Calculated properties

| Formula | System | Functional | Remark | Result |
|---|---|---|---|---|
| missing O atom near the interface of amorphous HfO2 with amorphous Al2O3 | 1.9 Å into the amorphous HfO2 from interface 1, total charge +2, reaction: H in the O vacancy + H on a nearby anion → the vacancy + H2 | HISS | one path at one site in one model; not checked against measurements | reverse energy barrier 2.75 eV |
| (2×1)-reconstructed Si(100) carrying one Cl on every dimer atom | etch step (*Si)2(*SiCl)Si• + IF5(g) → (*Si)2(*SiCl)SiF + IF4(g) (the dangling bond taking F from IF5), 1.18 nm² cell | HSE06-D3(BJ)//r²SCAN+rVV10 with a ωB97M-V cluster correction | r2SCAN+rVV10 missed its lab check on barriers; its electronic state is in doubt; semilocal DFT tends to lower or remove radicals' barriers | Ea,rev (from the adsorbed products) 2.27 eV; overall activation energy with desorption included, taken as the largest climb from any state to a later one 0.36 eV |
| three-coordinate Ge site (all three neighbors Si) close to the interface in SiO2-covered unstrained Si0.75Ge0.25(001) | 0.5 Å into the Si0.75Ge0.25 from interface 2, total charge 0, reaction: Ge• + H2 → Ge-H + H | LC-ωPBE | one path at one site in one model; the released atom ends up bonded, not free; the same calculation in HSE06 missed its lab check | reverse energy barrier 1.38 eV |
| α-cristobalite SiO2(101) surface with 4.9 single silanols/nm² | etch step (*O)3Si(SH) + HCl(g) → (*O)3SiCl + H2S(g) (HCl replacing SH), 1.63 nm² cell | r²SCAN+rVV10 | this method missed its lab check on barriers; a higher saddle may lie on the way; a lower path may exist; the saddle covers only a later part of the step; the saddle covers only part of the step | reverse barrier height measured from the adsorbed product state 1.58 eV |
| amorphous Si2N2O with NH2, OH and NH surface densities of 1.7, 3.4 and 3.4 nm⁻², respectively | etch step (*NH)2(*O)Si(OH) + HCl(g) → (*NH)(*O)SiCl(OH) + *NH2 (HCl breaking the Si-N back bond), at the Si that starts bonded to O at 1.62, O at 1.66, N at 1.70 and N at 1.73 Å, whose 1.73 Å bond breaks, 1.18 nm² cell | r²SCAN+rVV10 | this method missed its lab check on barriers; a higher saddle may lie on the way; its edge-sharing tetrahedra may be unusually reactive; one patch of a glass that a learned potential made; one site of one small amorphous model; the saddle covers only a later part of the step; the saddle covers only part of the step; the surface is metastable, as it has a lower form | reverse activation barrier 0.69 eV |
| W(110) with 0.9 F per nm² on its terrace | etch step *W + *F → WF(g) (the W is an adatom, and takes F from the terrace), 1.13 nm² cell | RPBE//r²SCAN+rVV10 | not checked against measurements; a higher saddle may lie on the way; a structure isn't fully relaxed; the saddle may be that of another motion | Ea,rev (from the adsorbed products) 0.23 eV |
| near-interface trivalent silicon (two Si back bonds, one O back bond), Al2O3 on Si(001) | 0.6 Å into the Si from interface 2, the lower (001) face of Si against Al2O3, total charge +1, reaction: Si-H + H on an anion → bare Si + H2 | HISS | one path at one site in one model; the same calculation in HSE06 missed its lab check | reverse energy barrier 0.28 eV |
| missing O atom near the interface of amorphous HfO2 with amorphous InGa3Zn2O8 | 0.2 Å into the amorphous HfO2 from interface 1, total charge 0, reaction: the O vacancy + H2 → 2 H on its cations | r2SCAN meta-GGA | one path at one site in one model; the products have a lower arrangement; not checked against measurements | reverse energy barrier 0.87 eV |
| α-AlF3(01-12) with one added AlF3 unit | ligand transfer F* + AlCl(CH3)2 → CH3* + AlFCl(CH3), which hands CH3 to the added Al atom (originally bonded to 5 F; already with 2 CH3 in place of as many F), 1.92 nm² cell | HSE06-D3(BJ)//r²SCAN+rVV10 | r2SCAN+rVV10 missed its lab check on barriers; a higher saddle may lie on the way; other bonds change too | Ea,rev (from the adsorbed products) 1.25 eV; overall activation energy with desorption included, taken as the largest climb from any state to a later one 2.36 eV |
| β-Si3N4(0001) (NH2: 6.0 nm⁻², NH: 6.0 nm⁻²) | etch step (*N)2(*NH)SiBr + HF(g) + H2O(g) → (*N)2SiBrF···*NH2 + H2O(g) (HF adding across the Si-N back bond (to *NH), with H2O as the proton's relay), 1.50 nm² cell | HSE06-D3(BJ)//r²SCAN+rVV10 with a CCSD(T) cluster correction | r2SCAN+rVV10 missed its lab check on barriers; other bonds change too; the product isn't quite the equation's | reverse barrier height measured from the adsorbed product state 2.37 eV |
| pristine TiN(100) surface | reaction Ru(dmbd)(CO)3 → Ru(dmbd)(CO)2* + CO* (dissociative adsorption; dmbd = 2,3-dimethylbutadiene), 1.16 nm² cell | rev-vdW-DF2//r²SCAN+rVV10 | r2SCAN+rVV10 missed its lab check on barriers; a further reaction gives a lower product | barrier for the reverse reaction 0.17 eV |
| threefold-coordinated Si atom bonded to two Si and one O, close to the interface of HfO2/SiO2 on Si(001) | 0.6 Å into the Si from interface 1, the upper (001) face of Si against SiO2, total charge 0, reaction: Si-H + HCl → Si-Cl + H2 | r2SCAN meta-GGA | one path at one site in one model; the products have a lower arrangement; not checked against measurements | reverse energy barrier 1.93 eV; reaction energy 0.68 eV |
| (110) face of rutile TiO2 without adsorbates | etch step *TiBr + HBr(g) → *TiBr-Br + H (on 1 O) (HBr splitting its H-Br bond; once the site has reacted with 1 HBr), 1.15 nm² cell | RPBE//r²SCAN+rVV10 | not checked against measurements; a barrierless path may exist; a higher saddle may lie on the way; a lower path may exist; other bonds change too; sensitive to the slab's thickness; the product isn't quite the equation's; the saddle covers only a later part of the step; the saddle covers only part of the step | reverse activation barrier, Ea,rev 0.14 eV |
| fluorinated β-Ga2O3(010), with 11.6 F per nm² | ligand transfer F* + AlCl(CH3)2 → CH3* + AlFCl(CH3), which hands CH3 to a top Ga atom (originally bonded to 3 F and 2 O), 1.37 nm² cell | HSE06-D3(BJ)//r²SCAN+rVV10 | r2SCAN+rVV10 missed its lab check on barriers; a higher saddle may lie on the way; the saddle covers only a later part of the step; the saddle covers only part of the step; the saddle may be that of another motion; the surface is metastable, as it has a lower form | Ea,rev (from the adsorbed products) 0.24 eV |
| a Si dangling bond (backed by two Si and one O) near the interface of SiO2 on Si(001) | 1.2 Å into the Si from interface 1, total charge +1, reaction: Si-H → bare Si + H in a nearby bond | HISS | one path at one site in one model; the same calculation in HSE06 missed its lab check | reverse energy barrier 0.59 eV |
| amorphous Al2O3 with 7.2 F per nm² | etch step *AlF2 + *O + HF(g) + H2O(g) → *AlF2-F + *O-H + H2O(g) (HF splitting its H-F bond over AlF2 and O, with H2O as the proton's relay), at a site with one Al that starts bonded to F at 1.65, F at 1.72, O at 1.79 and O at 1.82 Å, 1.11 nm² cell | HSE06-D3(BJ)//r²SCAN+rVV10 | not checked against measurements; a higher saddle may lie on the way; one patch of a glass that a learned potential made; one site of one small amorphous model; other bonds change too; the barrier may be largely the molecule's release from another site; the saddle covers only a later part of the step; the saddle covers only part of the step; the surface is metastable, as it has a lower form | back-reaction barrier from an intermediate 0.49 eV |